When a Si atom (bonded to 1 O at 1.67 Å and 3 Si at 2.33 to 2.42 Å; 1.0 Å into the Si from the interface) in a stack of SiO₂ film on the Si(111) substrate is calculated with hybrid DFT (HSE06) (remark: one small model of the interface), the q_IAO(Si) in the ground state is 0.58 e. When a Si atom (bonded to 3 N at 1.86 to 2.04 Å; 0.0 Å from the defect's centre; 1.0 Å into the amorphous Si3N4 from the interface at the N face (000-1) of Al0.25Ga0.75N) at a Si dangling bond (backed by three N) (charge -1; 1.0 Å into the amorphous Si3N4 from the interface at the N face (000-1) of Al0.25Ga0.75N) in a stack of Si₃N₄/Al₀.₂₅Ga₀.₇₅N stack with interfaces on the polar Al₀.₂₅Ga₀.₇₅N faces is calculated with hybrid DFT (HSE06) (remark: one small model of the interface), the q_IAO(Si) in the ground state is 0.65 e. When a Si atom (bonded to 1 H at 1.50 Å and 4 O at 1.69 to 1.74 Å; bonded to the added H; 5.1 Å into the amorphous SiO2 from the interface at the C face (000-1) of 4H-SiC) at interstitial H (charge -1; 4.7 Å into the amorphous SiO2 from the interface at the C face (000-1) of 4H-SiC) in a stack of SiO₂ on the basal planes of 4H-SiC is calculated with hybrid DFT (HSE06) (remark: one small model of the interface), the q_IAO(Si) in the ground state is 1.55 e. We ran hybrid DFT (HSE06) on a Si atom (bonded to 2 O at 1.61 to 1.63 Å and 2 Si at 2.33 to 2.34 Å; 0.5 Å into the Si from the Si/SiO2 interface at the channel's upper face) in a stack of HfO₂/nitrided SiO₂/Si(001) (remark: one small model of the interface) and found that its q_IAO(Si) in the ground state is 1.09 e. When a Si atom (bonded to 2 O at 1.62 to 1.66 Å and 2 Si at 2.43 to 2.48 Å; 4.4 Å from the defect's centre; 0.5 Å into the Si from the interface) at interstitial H (charge +1; 0.9 Å into the Si from the interface) in a stack of Si₄O₅N₂ film on the Si(001) substrate is calculated with hybrid DFT (HSE06) (remark: one small model of the interface), the q_IAO(Si) in the ground state is 1.10 e.